DFT results

Task: estimate the DFT-r2SCAN result for the (001) surface of RuPS [P21/c] (ending in P over S).
Answer: mean tensile surface stress (τ11 + τ22)/2 -1.6 N/m

Task: estimate the DFT-r2SCAN result for the (100) facet of GaInCa₂N₂ [P4mm, #99] (terminated by a half-occupied layer of CaInN over CaGaN).
Answer: mean tensile surface stress (τ11 + τ22)/2 0.4 N/m

Task: estimate the DFT-r2SCAN result for the (10-11) surface of SmRu2 [P63/mmc] (ending in half a plane of Ru over SmRu).
Answer: mean tensile surface stress (τ11 + τ22)/2 2.8 N/m

Task: estimate the DFT-r2SCAN result for the (110) facet of CdNi₂Pr₂ [P4/mbm, #127] (terminated by a half-occupied layer of Cd over Pr).
Answer: mean tensile surface stress (τ11 + τ22)/2 0.4 N/m

Task: estimate the r2SCAN+rVV10 result for the (011̄2) facet of CaRb₄Br₆ [R3̄c, #167] (terminated by a half-occupied layer of Rb over Br).
Answer: mean tensile surface stress (τ11 + τ22)/2 0.1 N/m

Q: What does DFT-r2SCAN give for the (010) facet of Ni₂Y₃Ge₃ [Cmcm, #63] (terminated by 2 Y over 2 Ge)?
A: The mean tensile surface stress (τ11 + τ22)/2 is 1.6 N/m.

Q: What does DFT-r2SCAN give for the (110) facet of Rh₄HfY₃ [P4/mmm, #123] (terminated by Rh4HfY3 over Rh4HfY3)?
A: The mean tensile surface stress (τ11 + τ22)/2 is 3.3 N/m.

Q: What does DFT-r2SCAN give for the (100) facet of ZnRu₃V₂ [P4/mmm, #123] (terminated by a half-occupied layer of V₂Zn over 3 Ru)?
A: The mean tensile surface stress (τ11 + τ22)/2 is 1.6 N/m.

Task: estimate the r2SCAN+U result for the (0001) facet of VGaInF₆ [P312, #149] (terminated by a half-occupied layer of In over 3 F).
Answer: mean tensile surface stress (τ11 + τ22)/2 0.2 N/m

Task: estimate the r2SCAN+rVV10 result for the (100) facet of Ag₂GeTe₃ [Cmc2₁, #36] (terminated by AgTe over GeTe).
Answer: mean tensile surface stress (τ11 + τ22)/2 -0.2 N/m

Task: estimate the DFT-r2SCAN result for the (123) surface of V6ZnAl5 [Immm] (ending in V6ZnAl5 over V6ZnAl5).
Answer: mean tensile surface stress (τ11 + τ22)/2 1.4 N/m

Task: estimate the r2SCAN+rVV10 result for the (101) facet of LaBaO [P4/nmm, #129] (terminated by La over O).
Answer: mean tensile surface stress (τ11 + τ22)/2 0.2 N/m

Task: estimate the DFT-r2SCAN result for the (011) facet of Al₂Zn₉Y₃ [Immm, #71] (terminated by a half-occupied layer of Zn over Zn and YZnAl).
Answer: mean tensile surface stress (τ11 + τ22)/2 -0.1 N/m

Q: What does DFT-r2SCAN give for the (100) facet of NiHfGe [Pnma, #62] (terminated by Hf over Ni)?
A: The mean tensile surface stress (τ11 + τ22)/2 is 0.8 N/m.

Task: estimate the DFT-r2SCAN result for the (001) surface of TiRhSi [Pnma] (ending in Ti over Si).
Answer: mean tensile surface stress (τ11 + τ22)/2 1.5 N/m

Q: What does r2SCAN+rVV10 give for the (021) facet of Bi₂Ca [Cmcm, #63] (terminated by Bi over Bi and Ca)?
A: The mean tensile surface stress (τ11 + τ22)/2 is 1.0 N/m.

Q: What does DFT-r2SCAN give for the (10-12) surface of EuCuAs [P63/mmc] (ending in CuAs over 2 Eu)?
A: The mean tensile surface stress (τ11 + τ22)/2 is 0.3 N/m.

Task: estimate the DFT-r2SCAN result for the (001) facet of Cu₂Sr₂S₃ [C2/m, #12] (terminated by S over Cu).
Answer: mean tensile surface stress (τ11 + τ22)/2 0.2 N/m

Task: estimate the DFT-r2SCAN result for the (100) facet of CuHfSiAs [P4/nmm, #129] (terminated by CuHfSiAs over CuHfSiAs).
Answer: mean tensile surface stress (τ11 + τ22)/2 1.5 N/m

Task: estimate the DFT-r2SCAN result for the (100) facet of Zr₄ON [I4₁md, #109] (terminated by Zr over Zr₂ON).
Answer: mean tensile surface stress (τ11 + τ22)/2 1.6 N/m

Task: estimate the DFT-r2SCAN result for the (100) facet of Cu₄Sc₃Ge₄ [Immm, #71] (terminated by Cu4Sc3Ge4 over Cu4Sc3Ge4).
Answer: mean tensile surface stress (τ11 + τ22)/2 1.4 N/m

Q: What does DFT-r2SCAN give for the (112̄0) facet of InSrAsO [P6₃mc, #186] (terminated by InSrAsO over InSrAsO)?
A: The mean tensile surface stress (τ11 + τ22)/2 is -0.2 N/m.

Task: estimate the r2SCAN+rVV10 result for the (012) facet of Sb₂F₁₃ [P1̄, #2] (terminated by Sb over F) (remark: The work function lies outside the usual range, so it may be wrong).
Answer: mean tensile surface stress (τ11 + τ22)/2 0.1 N/m

Task: estimate the DFT-r2SCAN result for the (100) facet of Cr₂Hf₂C₃ [C2/m, #12] (terminated by a half-occupied layer of C over Hf).
Answer: mean tensile surface stress (τ11 + τ22)/2 -0.7 N/m